{"compound": "In4AlGaP4Sb2", "space_group": "P1", "method": "r2SCAN+SOC", "electron effective mass [m_e]": 0.07}
{"compound": "CsRbSe", "space_group": "P4/nmm", "method": "GGA-PBEsol", "electron effective mass [m_e]": 0.27}
{"compound": "PtSe2O8", "space_group": "C2/m", "method": "rVV10", "remark": "doubtful: it relaxed to a cell whose proportions differ from the given one's by over 8%", "electron effective mass [m_e]": 1.74}
{"compound": "KHBr2", "space_group": "P63/mmc", "method": "r2SCAN+D3(BJ)", "electron effective mass [m_e]": 0.43}
{"compound": "Na4Ba3SrAs4", "space_group": "P-43m", "method": "HSE", "electron effective mass [m_e]": 0.21}
{"compound": "Al2PBi", "space_group": "I-42d", "method": "r²SCAN", "remark": "doubtful", "electron effective mass [m_e]": 0.32}
{"compound": "MgNa2SnTe4", "space_group": "I-4", "method": "GGA-PBEsol", "electron effective mass [m_e]": 0.67}
{"compound": "Ag2ZnSiSSe3", "space_group": "Cm", "method": "r²SCAN", "electron effective mass [m_e]": 0.15}